DFT results

Crystal  Case  Functional  Remark  Result
α-cristobalite SiO2(101) with 4.9 single silanols per nm²  band of the bend of OH bonded to Hf and Si (mixed with the Si-O stretch of OH bonded to Si; one mode per cell) at the reacting site before the step O-Hf(OMe)3* + H2S → O-Hf(OMe)2(SH)* + MeOH (earlier: Hf(OMe)4 monomer binds at O-H and loses OMe as MeOH), 1.6 nm² cell  r²SCAN+rVV10  such values missed their lab check in r2SCAN+rVV10  harmonic wavenumber 969 cm-1
otherwise bare Si(001)-2×1  loss peak (mostly the symmetric Si-H stretch of SiH2 bonded to two Ge) in the infrared difference spectrum (after less before, reacting groups only, field normal to the surface, 20 cm-1 line width) of the step SiH2* → SiH* + H* (bridging neighbouring atoms of two dimers in one row (Ge and Ge)), 2.4 nm² surface cell  r²SCAN+rVV10  the product may have lower forms  harmonic wavenumber 2158 cm-1
Ge-I  P_Ge-Si_Ge, at the measured lattice, charge +1, C3v symmetry, local vibrational mode: the 3rd highest of 3, 2-fold degenerate  RPBE  -  harmonic wavenumber (64-site cell, one k-point) 330 cm-1
amorphous Si3N4 with 4.3 NH2 and 4.3 NH per nm²  band of the antisymmetric N-H stretch of hydrogen-bonded NH2 bonded to Si (one mode per cell) at the reacting site before the step N-H* + Hf(NMe2)4 → N-Hf(NMe2)3* + HNMe2, 1.2 nm² cell  rev-vdW-DF2  such values missed their lab check in r2SCAN+rVV10; one small patch, and a learned potential made the glass  harmonic wavenumber 3533 cm-1
amorphous InGaZnO4 surface with 6.9 OH groups per nm²  band of the O-H stretch of OH bonded to two Zn (one mode per cell) at the reacting site before the step O-H* + Si(OEt)4 → O-Si(OEt)3* + EtOH, 1.2 nm² surface cell  DFT-PBEsol  such values missed their lab check in r2SCAN+rVV10; one small patch, and a learned potential made the glass  harmonic wavenumber 3712 cm-1
fluorinated hexagonal La2O3(0001), with 15.0 F per nm²  band of the symmetric La-F stretch of F bonded to two La (mixed with the antisymmetric La-F stretch of F bonded to four La; antisymmetric La-F stretch of F bonded to three La; one mode per cell), 1.2 nm² surface cell  r²SCAN+rVV10  such values missed their lab check in r2SCAN+rVV10; one of several forms of this termination; less sure, as it couples to atoms that were held  harmonic wavenumber 342 cm-1
Mo(110) (clean)  band of the C-C stretch of CH bonded to two C, Mo and Pt (mixed with the bend of CH bonded to two C and three Mo; the higher in wavenumber of 2 such; one mode per cell) at the reacting site after the step Pt(MeCp)Me3 → Pt(MeCp)Me2* + Me*, 1.1 nm² surface cell  r²SCAN+rVV10  such values missed their lab check in r2SCAN+rVV10; other bonds also changed, which the equation doesn't show; the product may have lower forms  harmonic wavenumber 860 cm-1
surface-hydroxylated α-Al2O3(0001) with bridge-bonded OH at an areal density of 15.3 nm⁻²  band of the rock of CH2 bonded to C and Ru (mixed with the bend of OH bonded to two Al; twist of CH2 bonded to C and Ru; the 3rd highest in wavenumber of 3 such; one mode per cell) at the reacting site after the step Ru(dmbd)(CO)3 → Ru(dmbd)(CO)2* + CO (dmbd = 2,3-dimethylbutadiene), 1.4 nm² surface cell  r²SCAN+rVV10  such values missed their lab check in r2SCAN+rVV10; the product may have lower forms  harmonic wavenumber 777 cm-1
zinc-blende BAs  Si_B-H_i, charge 0, C3v symmetry, local vibrational mode: the 3rd highest of 4, mostly of atoms other than the defect's H, 2-fold degenerate, in a phonon gap  RPBE at r²SCAN's lattice  its lab check passed, but had no case like this  harmonic wavenumber (64-site cell, one k-point) 509 cm-1
hydroxylated m-HfO2(-111) with 2.3 terminal and 2.3 bridging OH groups per nm²  band of the Hf-F stretch of F bonded to Hf and W (mixed with the symmetric Hf-O stretch of OH bonded to two Hf; the higher in wavenumber of 2 such; 2 modes per cell) at the reacting site after the step O-H* + WF6 → O-WF5* + HF, 1.3 nm² surface cell  r²SCAN+rVV10  such values missed their lab check in r2SCAN+rVV10; other bonds also changed, which the equation doesn't show; the product may have lower forms; less sure, as it couples to atoms that were held  harmonic wavenumber (intensity-weighted mean) 494 cm-1; harmonic wavenumber with D in place of H 490 cm-1
bare Al(111)  band of the antisymmetric C-H stretch of CH3 bonded to N (mixed with the symmetric C-H stretch of CH3 bonded to N; the lower in wavenumber of 2 such; 6 modes per cell) at the reacting site after the step Hf(NMe2)4 → Hf(NMe2)3* + NMe2*, 1.1 nm² cell  rev-vdW-DF2  such values missed their lab check in r2SCAN+rVV10; the product may have lower forms  harmonic wavenumber (intensity-weighted mean) 2885 cm-1
Ru(0001), with a quarter layer of O in hcp hollows (2×2)  band of the bend of CH bonded to two C and Ru (mixed with the skeletal bend at CH bonded to two C and Ru; the 7th highest in wavenumber of 7 such; 10 modes per cell) at the reacting site after the step RuCp2 → Ru(C5H5)* + C5H5*, 1.0 nm² cell  rev-vdW-DF2  such values missed their lab check in r2SCAN+rVV10; another conformer than in r2SCAN+rVV10; the product may have lower forms  harmonic wavenumber (intensity-weighted mean) 777 cm-1
wurtzite GaN  Li_Ga-Sn_Ga, charge -1, Cs symmetry, local vibrational mode: the 3rd highest of 9, mostly of atoms other than the defect's Li  HSE06 at r²SCAN's lattice  may lie within the host's longitudinal optical band  harmonic wavenumber 760 cm-1